{"formula": "HfMoP", "sg": "P-62m", "xc": "r2SCAN+rVV10", "compression modulus [GPa]": 220}